{"compound": "monoclinic hafnia", "system": "Nb_Hf-S_O complex, charge 0, spin 1/2, on the O site with 3 Hf at a mean 2.08 Å, about C1 symmetry, nucleus: S with 1 Nb at 2.31 Å and 2 Hf at 2.38 to 2.53 Å, part of the defect, 2.31 Å from the atom with the most spin", "method": "DD-PBE0 on HSE06 geometries", "remark": "the isotropic part lacks core polarization", "isotropic ³³S hyperfine coupling a [MHz]": -5.81, "axial ³³S hyperfine coupling b (A∥ = a + 2b) [MHz]": 1.78}